Compound & Case & Functional & Shear modulus [GPa] & Young's modulus [GPa] \\
\hline
double perovskite La$_{2}$MgTiO$_{6}$ & NM calculation & r²SCAN & 90.9 & 229 \\